First-principles data

[r²SCAN] NbGa3 [Pm-3m]: magnetic moment = 0.0 μB/atom
[HSE] alpha-tellurium(IV) oxide [P4_12_12]: magnetic moment = 0.0 μB/atom
[HSE] Mg2VO3 [P-3m1]: magnetic moment = 0.0 μB/atom
[r²SCANh] silver bismuth ditelluride [R-3m]: magnetic moment = 0.0 μB/atom
[r²SCANh] La7InAl7HfO24 [Cm]: magnetic moment = 0.0 μB/atom
[r²SCAN] TaGa2 [P6_3/mmc]: magnetic moment = 0.0 μB/atom
[r²SCAN] MgZr2N3 [C2/m]: magnetic moment = 0.0 μB/atom
[r²SCAN] ThIrPt2B [P4mm]: magnetic moment = 0.0 μB/atom
[r²SCAN+D4] VS2I2 [P-1]: magnetic moment = 0.0 μB/atom
[r²SCAN+rVV10] Zn4P6ON12 [I-43m]: magnetic moment = 0.0 μB/atom
[r²SCAN+rVV10] Cr2P [P-62m]: magnetic moment = 0.3 μB/atom
[r²SCAN+rVV10] Hg3Cd8NbSe12 [P1]: magnetic moment = 0.0 μB/atom
[r²SCAN+U] ScV2O6 [P1] (remark: the magnetic order is undecided): magnetic moment = 0.0 μB/atom
[GGA-PBEsol] Sc2TiPt3 [P4/mmm]: magnetic moment = 0.0 μB/atom
[HSE] AgCuGa2Al8S16 [I-4m2]: magnetic moment = 0.0 μB/atom
[r²SCANh] Cd3Se2S [Cc]: magnetic moment = 0.0 μB/atom
[HSE] α-cobalt(II) pyrophosphate: magnetic moment = 0.0 μB/atom
[r²SCAN] FeSi31B16P16 [C2]: magnetic moment = 0.0 μB/atom
[HSE] HgS2 [Pa-3]: magnetic moment = 0.0 μB/atom
[r²SCAN] PbSi7 [P-43m]: magnetic moment = 0.0 μB/atom
[r²SCAN] Mg8O7(O2) [R-3m]: magnetic moment = 0.0 μB/atom
[r²SCAN] ZnInPS [R3m]: magnetic moment = 0.0 μB/atom
[r²SCAN] Al(SO4)(OH) [C2/c]: magnetic moment = 0.0 μB/atom
[r²SCAN] Pb2B2O5 [P1]: magnetic moment = 0.0 μB/atom
[r²SCAN+rVV10] RbAlH2 [Cmcm]: magnetic moment = 0.0 μB/atom
[r²SCAN+rVV10] Bi8ZrAs7S24 [P1]: magnetic moment = 0.0 μB/atom
[r²SCAN+rVV10] Ba2PtO3 [Immm]: magnetic moment = 0.0 μB/atom
[r²SCAN+rVV10] NaPt2Se3 [P6_3mc]: magnetic moment = 0.0 μB/atom
[r²SCAN+U] YZn2FeTi2(PO4)6 [R3] (remark: the magnetic order is undecided): magnetic moment = 0.1 μB/atom
[r²SCAN] Hf4VN4 [I4/m]: magnetic moment = 0.1 μB/atom
[r²SCAN+rVV10] Sc6ReO12 [R-3] (remark: the magnetic order is undecided): magnetic moment = 0.1 μB/atom
[r²SCAN+rVV10] Li2Pd3Sn2 [R3m]: magnetic moment = 0.0 μB/atom